{"compound": "CsRbRuCl4Br2", "space_group": "I-4m2", "method": "PET-OMat-S (machine-learned potential)", "heat of formation [eV per atom]": -1.33}
{"compound": "Sc2InP", "space_group": "R-3m", "method": "MACE-MPA-0 (machine-learned potential)", "heat of formation [eV per atom]": -0.95}
{"compound": "AgCdSbSe2", "space_group": "P2_1/m", "method": "HSE06", "remark": "doubtful: it includes the strain energy of another functional's geometry", "heat of formation [eV per atom]": -0.15}
{"compound": "Sc4ZrAu", "space_group": "P4/mmm", "method": "rev-vdW-DF2", "remark": "doubtful: it includes the strain energy of another functional's geometry", "heat of formation [eV per atom]": -0.23}
{"compound": "Ru3Pd3Al5In", "space_group": "Cmm2", "method": "AM05", "remark": "doubtful: it includes the strain energy of another functional's geometry", "heat of formation [eV per atom]": -0.72}
{"compound": "HfTaSeTe3", "space_group": "Pm", "method": "r²SCAN", "remark": "doubtful: it includes the strain energy of another functional's geometry", "heat of formation [eV per atom]": -0.79}
{"compound": "Ta6W5Nb", "space_group": "Immm", "method": "MACE-MPA-0 (machine-learned potential)", "heat of formation [eV per atom]": -0.09}
{"compound": "Ti2CoAu", "space_group": "P4/mmm", "method": "HSE06", "remark": "doubtful: it includes the strain energy of another functional's geometry", "heat of formation [eV per atom]": -0.40}
{"compound": "Y2SiWO8", "space_group": "I-4", "method": "r²SCAN", "heat of formation [eV per atom]": -3.27}
{"compound": "CoNb2Si2", "space_group": "C2/m", "method": "r²SCAN", "heat of formation [eV per atom]": -0.67}
{"compound": "Rh6ZnPt", "space_group": "Cmmm", "method": "HSE06", "heat of formation [eV per atom]": -0.15}
{"compound": "UCo4B", "space_group": "P6/mmm", "method": "MACE-MPA-0 (machine-learned potential)", "heat of formation [eV per atom]": -0.26}
{"compound": "CsY2TlS4", "space_group": "P-6m2", "method": "PBEsol", "heat of formation [eV per atom]": -1.72}
{"compound": "Ga3B3As4Sb2", "space_group": "P3m1", "method": "SCAN+rVV10", "heat of formation [eV per atom]": 0.04}
{"compound": "HgIn4Sb4Se", "space_group": "R3m", "method": "PET-OMat-S (machine-learned potential)", "heat of formation [eV per atom]": -0.14}
{"compound": "ordered Cd0.75Zn0.25Se0.5Te0.5", "space_group": "R3m", "method": "PBEsol", "heat of formation [eV per atom]": -0.46}
{"compound": "SrHgS2O8", "space_group": "R-3", "method": "PBEsol", "heat of formation [eV per atom]": -1.71}
{"compound": "SrBaZrVO6", "space_group": "F-43m", "method": "PBEsol", "heat of formation [eV per atom]": -3.11}
{"compound": "ScAl2CNO", "space_group": "R-3m", "method": "PBEsol", "heat of formation [eV per atom]": -1.68}
{"compound": "CaLa2O4", "space_group": "Cmcm", "method": "PBEsol", "heat of formation [eV per atom]": -3.23}
{"compound": "Rh3PtCu4", "space_group": "P2/m", "method": "PBEsol", "heat of formation [eV per atom]": 0.01}
{"compound": "Tl8Al", "space_group": "I4/mmm", "method": "rev-vdW-DF2", "remark": "doubtful: it includes the strain energy of another functional's geometry", "heat of formation [eV per atom]": 0.09}
{"compound": "Ba7As3N2", "space_group": "I4/mmm", "method": "PET-MAD-S 1.6 (machine-learned potential)", "heat of formation [eV per atom]": -1.04}
{"compound": "Ir8Si", "space_group": "I4/mmm", "method": "r²SCAN", "heat of formation [eV per atom]": 0.01}
{"compound": "ordered CdSn0.5Ge0.5AsSb", "space_group": "P1", "method": "OFR2", "remark": "doubtful: it includes the strain energy of another functional's geometry", "heat of formation [eV per atom]": -0.06}
{"compound": "CoFe8Pt3", "space_group": "P2/m", "method": "PBEsol", "heat of formation [eV per atom]": -0.05}
{"compound": "In2SnS5", "space_group": "P1", "method": "TM", "remark": "doubtful: it includes the strain energy of another functional's geometry", "heat of formation [eV per atom]": -0.45}
{"compound": "SrScAgTe3", "space_group": "P21/m", "method": "optPBE-vdW", "heat of formation [eV per atom]": -1.16}
{"compound": "Zr3IrCoNiAl3", "space_group": "P-6", "method": "r²SCAN", "heat of formation [eV per atom]": -0.76}
{"compound": "YInOSe2", "space_group": "P4/nmm", "method": "PBEsol", "heat of formation [eV per atom]": -1.82}
{"compound": "Ga2AlB2As5", "space_group": "Imm2", "method": "PBEsol", "heat of formation [eV per atom]": -0.09}
{"compound": "CaO2", "space_group": "Pa-3", "method": "HSE06", "heat of formation [eV per atom]": -1.99, "lab value": "CaO2 (CaC2 type, I4/mmm): formation enthalpy -157.5 kcal/mol (298 K)"}